First-principles data

the reaction C2H2* → 2 CH* on Ir(111) precovered with 7.8 CH per nm², 1.03 nm² cell
functional: optB88-vdW//rev-vdW-DF2
remark: not checked against measurements
ΔE_rxn (species adsorbed separately): -0.04 eV

the aqueous equilibrium [Ti(OH)4(H2O)2] + C6H5NO2 ⇌ [Ti(C6H4NO2)(OH)3(H2O)] + 2 H2O, ligand, in any protonation state: picolinate
functional: r2SCAN-D4/SMD//B3LYP-D4 with no outer waters
remark: not checked against measurements, and ωB97M-V/SMD's mean absolute error on binding constants is 8.1 log units
log K at 25 °C: 8.9

Mg/W co-substituted wurtzite AlN with cation-site fractions of 6.25% Mg and 2.08% W, stress-free, Al44Mg3WN48 SQS supercell, one configuration
functional: r2SCAN+rVV10
mass density: 3.463 g/cm³
effective polar phonon frequency perpendicular to c: 657 1/cm
effective frequency of polar phonons polarized along c: 591 1/cm

slab model of the antipolar orthorhombic Pbca Hf0.5Zr0.5O2 (210) surface (free-standing, 5 cation layers), indices in the a, b, c = 10.0, 5.2, 5.1 Å setting, Hf/Zr alternating plane by plane, adsorbate-free
functional: LDA on r2SCAN+rVV10 geometries
remark: not checked against measurements
surface energy (mean of both faces): 1.9 J/m^2
ΔE_tot w.r.t. the bulk P21/c phase: 906.8 meV per cation
energy of the parent bulk crystal relative to the bulk monoclinic (P21/c) phase: 27.2 meV per cation
magnitude of the vacuum-level offset between the two faces: 0.18 eV

H on O's site in a stack of monoclinic ZrO2(010) between TiN(001) electrodes with 5.5 more O per nm², in m-ZrO2, 10.0 Å from the outermost atomic plane of the electrode at interface 1, coordinated by 3 Zr, 9.2×10¹³ cm⁻²
functional: DFT-r2SCAN
remark: one site in one model; not checked against measurements
formation energy with the electron reservoir at the electrode Fermi level and H2 and O2 molecules as the atomic reservoirs: 4.63 eV

zirconium mononitride in Fm-3m, pure shear stress on the (111) plane in the [11-2] direction
functional: DFT-r2SCAN
remark: past the first instability in r2SCAN
elastic strain energy per atom at a shear strain of 28%: 449.4 meV atom⁻¹
elastic strain energy per atom at a shear strain of 31.5%: 543.9 meV atom⁻¹
elastic strain energy per atom at a shear strain of 35%: 642.5 meV atom⁻¹
elastic strain energy per atom at a shear strain of 38.5%: 741.7 meV atom⁻¹
elastic strain energy per atom at a shear strain of 42%: 843.9 meV atom⁻¹
elastic strain energy per atom at a shear strain of 45.5%: 950.4 meV atom⁻¹

amorphous In-Ga-Zn oxide (In:Ga:Zn = 3:2:1), O atom (bonded to 2 In, 1 Ga and 1 Zn; 2.43 Å from the defect) at an O vacancy holding one H (charge -1; as H on metal; the missing O was bonded to 2 In and 2 Ga; nearest metals In at 2.0 Å, In at 2.3 Å, Ga at 2.3 Å, Ga at 2.3 Å and In at 2.9 Å)
functional: HSE06 on r2SCAN geometries
remark: such values missed their lab check; a learned potential made the glass; it may ionize in a larger cell; metals trap two of the electrons, and in HSE06 such forms are almost never as stable as charge +1
NQCC C_Q for ¹⁷O: -3.15 MHz

reactant complex (RC) for the ligand-exchange reaction MoO2Cl2 + Al(CH3)3 → MoO2(CH3)Cl + Al(CH3)2Cl in the gas phase, total electron spin 0
functional: r2SCAN-D4//ωB97X-D3(BJ)
remark: not checked against measurements
H_rel (298 K, separated reactants as zero): -44.0 kJ/mol

bare molybdenum(110), reaction Mo(PhEt)2 → C16H19Mo* + H* (by C-H scission; Mo(PhEt)2 = bis(ethylbenzene)molybdenum) at a full inhibitor layer of butanethiol (bound by BuSH → C4H9S* + ½ H2; 5.9 per nm²), in-plane cell area 1.54 nm², pressure of the gas 10 Pa
functional: transition-state theory on r2SCAN+rVV10
remark: not checked against measurements; a structure isn't fully relaxed; from a constrained structure, not a true saddle; the inhibitors move aside, over an unknown barrier; with estimated vibrations
log10 of the reaction probability at 250 °C: -44.4

solid Zr(C6H8B)(C7H7) (C6H8B has SMILES CB1C=C[CH-]C=C1, C7H7 has SMILES C1=CC=C[CH-]C=C1), orthorhombic molecular crystal in Pbca with 8 formula units in the unit cell
functional: PBE0-D4//rev-vdW-DF2
remark: the same calculation in rev-vdW-DF2 missed its lab check on differences between like compounds
static energy of sublimation ΔE_sub, phonons and molecular vibrations excluded: 97.1 kJ/mol
sublimation enthalpy at 298 K from the static energy with a −2RT correction: 92.1 kJ/mol
change in D4 dispersion energy on sublimation (static, gas minus crystal): 100.8 kJ/mol

uncharged aqueous species [Pb(C3H2O4)(H2O)3], distorted seesaw, singlet, ligand bound by 1 carboxyl O; ligand, in any protonation state: malonate
functional: ωB97M-V/SMD//B3LYP-D4 with no outer waters
Wiberg bond order of the Pb–O(carboxyl) bond: 0.36
lowest Pb–OH2 Wiberg bond index: 0.22
largest Pb–O(water) Wiberg bond index: 0.29

a-Si3N4 with an areal density of 4.3 per nm² for NH2 and 4.3 per nm² for NH, reaction Ru(dmbd)(CO)3 → Ru(dmbd)(CO)2* + CO (Ru(dmbd)(CO)3 = tricarbonyl(2,3-dimethylbutadiene)ruthenium), 1.16 nm² supercell
functional: r2SCAN+rVV10
remark: this method missed its lab check on barriers; its edge-sharing tetrahedra may be unusually reactive; one patch of a glass that a learned potential made; the slab has a lower form
energy barrier with respect to the adsorbed state: 1.78 eV
ΔETS (vs. separated reactants): 1.00 eV

Pca2₁ Hf0.5Zr0.5O2 with 6.25% Y on cation sites and 3.12% F on anion sites, mechanically free, single Hf15Zr15Y2O62F2 SQS, monodomain, long axis as 1, polarization as 3, sign of P taken from the fluorite reference
functional: DFT (LDA)
remark: not checked against measurements
elastic modulus C44: 89 GPa
elastic modulus C55: 93 GPa
elastic modulus C66: 129 GPa

SiI4/fluorinated m-HfO2(-111) (18.3 F nm⁻²), coverage 0.76 × 10¹⁴ cm⁻², molecular state
functional: RPBE-D3//r2SCAN+rVV10
remark: not checked against measurements; the surface is metastable, as it has a lower form
adsorption energy (negative if bound): -0.52 eV

2H-tungsten diselenide, iridium substituting for tungsten
functional: r2SCAN+rVV10 with HSE06 band edges
remark: a further charge may be stable
most positive stable charge state: 1 e
lowest thermodynamically stable charge state: -1 e

adsorbed CH3C(CH3)C(CH3)CH3 on the Ru/Si-terminated (110) surface of CsCl-type RuSi
functional: rev-vdW-DF2
remark: this method missed its lab check
adsorption energy E_ads (negative = bound): -0.77 eV
ΔEf [CH4(g)/H2(g) reference]: 3.71 eV

an O vacancy with added NH near the interface of amorphous SiO2 on amorphous InGaZnO4 (model 2), 6.6 Å into the amorphous InGaZnO4 from interface 1
functional: DFT-r2SCAN
remark: one site in one model; the passivant doesn't stay bonded at the defect; not checked against measurements
E_bind (>0 = bound) relative to free NH•, charge +1 before and after: 4.74 eV
E_bind (>0 = bound) relative to free NH•, charge 0 before and after: 5.77 eV
NH binding energy referenced to the isolated radical (EF at the conduction band edge EC of amorphous InGaZnO4, positive if favorable): 5.77 eV

OH-terminated α-cristobalite SiO2(101), 4.9 single SiOH/nm², reaction O-SiMe3* + O → O-SiMe2(CH2)* + OH (hydrogen abstraction by a radical; following O-H* + SiMe3(NMe2) → O-SiMe3* + HNMe2; the grafted Si is bonded to one O of the surface), 1.63 nm² surface cell
functional: r2SCAN+rVV10
Bader charge on the reacting C atom in the transition state: -0.81 e
Bader charge on the reacting H atom in the transition state: 0.24 e
Bader charge on the reacting O atom in the transition state: -0.28 e

Al-doped polar orthorhombic ZrO2 (Pca2₁) with Al on 6.25% of cation sites and charge-compensating vacancies on 1.56% of O sites, Zr30Al2O63 SQS (one configuration), (001) film strained biaxially by +2%, collective polarization reversal, anions crossing the cation planes, Pbcm-mediated
functional: DFT (LDA)
remark: the same calculation in r2SCAN+rVV10 missed its lab check; the polar phase is strongly distorted; real films switch at far lower fields
Ec,int from the path's maximum slope, forward direction: 14.9 MV/cm
intrinsic Ec from the steepest slope of the path (backward): 16.0 MV/cm

HF/H3PO4-induced Si–O scission in SiF3-OSi(OH)3 (a cluster mimicking SiO2) in aqueous medium, 3 additional explicit water molecules, 1 M preassociated etchant, associative pathway
functional: r2SCAN-D4/SMD//B3LYP-D4
remark: this method missed its lab check
ΔG(separated reactants → reactant complex) at 25 °C: 12.3 kJ/mol
Gibbs free energy of the first transition state (Si-F bond formation and H transfer) relative to the separated reactants at 25 °C: 19.7 kJ/mol
free energy of intermediate 1 (adduct) at 25 °C with respect to the separated reactants: -2.7 kJ/mol
Gibbs energy at 25 °C of the second transition state, where the silicon–oxygen bond forms, referenced to infinitely separated reactants: 21.9 kJ/mol
Gibbs energy ΔG of the 2nd intermediate (addition complex) relative to the infinitely separated reactants at 25 °C: 9.1 kJ/mol
G_rel of the 3rd intermediate (adduct, T = 25 °C, zero at isolated reactants): 5.4 kJ/mol

magnesia, arsenic substituting for magnesium, N_defect = 1e20 cm^-3, charge state +3, free-carrier scattering omitted
functional: PBEsol (partly with r2SCAN force constants) + T-matrix and Boltzmann transport
remark: the same calculation in r2SCAN missed its lab check on dopants that give free carriers
mean rate of pure mass-difference scattering of phonons by defects at 2 THz: 0.56 ns⁻¹
mean rate of pure mass-difference scattering of phonons by defects at 3 THz: 4.5 ns⁻¹
mean rate of pure mass-difference scattering of phonons by defects at 4 THz: 34 ns⁻¹
mean rate of pure mass-difference scattering of phonons by defects at 6 THz: 140 ns⁻¹
mean rate of pure mass-difference scattering of phonons by defects at 8 THz: 30 ns⁻¹
mean rate of pure mass-difference scattering of phonons by defects at 12 THz: 18 ns⁻¹

amorphous mixed oxide of indium, gallium and zinc in the atomic proportions 3:1:2, O atom (of a hydroxyl; neighbours Ga at 1.91 Å (which has 5 O), Zn at 2.02 Å (4 O); H at 0.989 Å; 0.99 Å from the defect) at interstitial H (charge -1; as a hydroxyl; nearest metals Zn at 2.3 Å, Ga at 2.4 Å, Zn at 2.7 Å, In at 2.8 Å and Ga at 2.8 Å)
functional: HSE06 on r2SCAN geometries
remark: such values missed their lab check; a learned potential made the glass; it may ionize in a larger cell; metals trap two of the electrons, and in HSE06 such forms are almost never as stable as charge +1; includes a lasting rearrangement of the glass
NQCC C_Q for ¹⁷O: -4.95 MHz
quadrupolar asymmetry parameter ηQ: 0.28

ruthenium aluminide in Pm-3m, fluorine interstitial, in 1 bar HF + 1 bar H2, provided no compound precipitates
functional: RPBE on rescaled r2SCAN geometries
remark: not checked against measurements
common logarithm of the equilibrium F-to-host atom ratio in solid solution at 100 °C: -57.9
common logarithm of the equilibrium F-to-host atom ratio in solid solution at 400 °C: -33.8
common logarithm of the equilibrium F-to-host atom ratio in solid solution at 800 °C: -22.5

bare tungsten(110), reaction HfCl4 → HfCl3* + Cl* at a full inhibitor layer of butanal (bound by butanal → C4H7O* + ½ H2; 4.0 per nm²), less one molecule per cell,, 1.48 nm² supercell
functional: r2SCAN+rVV10
remark: not checked against measurements
ΔETS (vs. separated reactants): -2.31 eV
energy barrier with respect to the adsorbed state: 0.06 eV
shift of the transition-state energy by the inhibitor, inhibited less uninhibited surface, each at its best site: 0.71 eV
reaction energy with the products still adsorbed, referenced to the separated reactants: -2.69 eV